First-principles data

## Fe2TiSc3Si4 (#8)
PBE results
volume: 15.7 A^3/atom

## NbCu2NaS4 (#40)
HSE06 results
calculated bandgap energy: 2.61 eV

## Co3Sc2Sb2 (#160)
PBE results
volumetric mass density: 7.36 g/cm³
formation energy ΔEcp relative to the most competing phases: 9 meV atom⁻¹
cohesion energy: 4.63 eV atom⁻¹
density of states at the Fermi level: 0.55 per eV per atom

## NiHgRbF6 (#216)
r2SCAN+U results
magnetic moment: 0.11 μB per atom